Simulation summary

Q: What does r²SCAN+rVV10 shifted to the HSE06 gap give for Ba2Bi2O2Te3 [C2/m]?
A: The long-wavelength refractive index is 3.32, the electronic part of the relative permittivity (ε_el) is 11.0, the n(589 nm) is 5.35, the optical birefringence (λ → ∞) is 1.246, the birefringence value (Δn) at λ = 589 nm is 4.310 and the absorption threshold for vertical transitions at α = 1 μm⁻¹ is 1.87 eV.

Task: estimate the r²SCAN+rVV10 shifted to the HSE06 gap result for KAu2SbS4 [I222].
Answer: long-wavelength refractive index 2.49, electronic part of the relative permittivity (ε_el) 6.20, n(589 nm) 2.80, optical birefringence (λ → ∞) 0.260, birefringence value (Δn) at λ = 589 nm 0.302 and absorption threshold for vertical transitions at α = 1 μm⁻¹ 2.33 eV

Task: estimate the r²SCAN+U shifted to the HSE06 gap result for YMnO3 [P2_1/m].
Answer: long-wavelength refractive index 2.06, electronic part of the relative permittivity (ε_el) 4.24, n(589 nm) 2.13, optical birefringence (λ → ∞) 0.298, birefringence value (Δn) at λ = 589 nm 0.371 and Abbe's number 19
Measurements on YMnO3 (hexagonal, P63cm) find a refractive index of 4 (far infrared, 15 to 50 cm-1, far-infrared transmission).

Task: estimate the r²SCAN+U shifted to the HSE06 gap result for YFeF5 [C2/c].
Answer: long-wavelength refractive index 1.48, electronic part of the relative permittivity (ε_el) 2.18, n(589 nm) 1.49, optical birefringence (λ → ∞) 0.011, birefringence value (Δn) at λ = 589 nm 0.012 and Abbe's number 73

Task: estimate the r²SCAN+rVV10 shifted to the HSE06 gap result for C12H8N4S4Zn [C2/c].
Answer: long-wavelength refractive index 1.87, electronic part of the relative permittivity (ε_el) 3.48, n(589 nm) 1.93, optical birefringence (λ → ∞) 0.176, birefringence value (Δn) at λ = 589 nm 0.188 and Abbe's number 18

Q: What does r²SCAN+rVV10 shifted to the HSE06 gap give for C12H12Na2O14Rb2 [P-1]?
A: The long-wavelength refractive index is 1.56, the electronic part of the relative permittivity (ε_el) is 2.43, the n(589 nm) is 1.57, the optical birefringence (λ → ∞) is 0.074, the birefringence value (Δn) at λ = 589 nm is 0.078 and the Abbe's number is 64.

Task: estimate the r²SCAN shifted to the HSE06 gap result for Sr3Mn2Cu2As4 [P-3m1].
Answer: long-wavelength refractive index 3.19, electronic part of the relative permittivity (ε_el) 10.2, n(589 nm) 3.97, optical birefringence (λ → ∞) 0.247, birefringence value (Δn) at λ = 589 nm 0.156 and absorption threshold for vertical transitions at α = 1 μm⁻¹ 1.30 eV

Q: What does r²SCAN+rVV10 shifted to the HSE06 gap give for Cs2SeBr6 [Fm-3m]?
A: The long-wavelength refractive index is 2.30, the electronic part of the relative permittivity (ε_el) is 5.30, the n(589 nm) is 2.59, the absorption threshold for vertical transitions at α = 1 μm⁻¹ is 2.76 eV, the theoretical offset of the absorption onset above the band gap is 0.29 eV and the absorption threshold for vertical transitions at α = 10 μm⁻¹ is 2.81 eV.

Task: estimate the r²SCAN shifted to the HSE06 gap result for TlCu(SO4)2 [P-3].
Answer: long-wavelength refractive index 2.32, electronic part of the relative permittivity (ε_el) 5.38, n(589 nm) 1.43, optical birefringence (λ → ∞) 0.097, birefringence value (Δn) at λ = 589 nm 0.390 and absorption threshold for vertical transitions at α = 1 μm⁻¹ 1.35 eV

Task: estimate the r²SCAN+rVV10 shifted to the HSE06 gap result for KCuPaSe3 [Cmcm].
Answer: long-wavelength refractive index 2.38, electronic part of the relative permittivity (ε_el) 5.69, n(589 nm) 2.59, optical birefringence (λ → ∞) 0.232, birefringence value (Δn) at λ = 589 nm 0.390 and absorption threshold for vertical transitions at α = 1 μm⁻¹ 2.17 eV

Q: What does r²SCAN shifted to the HSE06 gap give for Na2PdSeS [Cmc2_1]?
A: The long-wavelength refractive index is 2.52, the electronic part of the relative permittivity (ε_el) is 6.37, the n(589 nm) is 2.93, the optical birefringence (λ → ∞) is 0.642, the birefringence value (Δn) at λ = 589 nm is 0.957 and the absorption threshold for vertical transitions at α = 1 μm⁻¹ is 2.38 eV.

Q: What does r²SCAN+rVV10 shifted to the HSE06 gap give for Hg3PuO2F6 [Cmmm]?
A: The long-wavelength refractive index is 1.88, the electronic part of the relative permittivity (ε_el) is 3.53, the n(589 nm) is 1.92, the optical birefringence (λ → ∞) is 0.251, the birefringence value (Δn) at λ = 589 nm is 0.283 and the absorption threshold for vertical transitions at α = 1 μm⁻¹ is 3.24 eV.